DFT results

With r²SCAN, we obtain for ruthenium substituted for silicon at the coincidence interface between silicon-terminated CoSi2(111) and titanium (0001) (area per solute 0.86 nm², surface cell ratio 7:12, relative rotation 10.9°, residual Ti strain -2.2% / -2.2%) (remark: not checked against measurements; an idealized interface, with no sites tried inside the Ti; the partner has distorted; a lower, rearranged form isn't counted; the host has moments that may be an artifact; the interface was relaxed in a higher electronic state; the conductor would break within itself first) a free-surface segregation energy from a substitutional site in bulk CoSi2 (negative if bound) (solute on the CoSi2 fracture surface) of -0.78 eV.
Calculations on As in place of Si at the coincident-lattice interface between the Si-terminated (111) face of CoSi2 and the (110) face of bcc Ta (area per solute 1.22 nm², surface cell ratio 5:8, relative rotation 24.7°, residual Ta strain 0.5% / -1.5%) with r²SCAN (remark: not checked against measurements; an idealized interface, with no sites tried inside the Ta; the conductor would break within itself first) yield a free-surface segregation energy from a substitutional site in bulk CoSi2 (negative if bound) (solute on the Ta fracture surface) of -1.62 eV.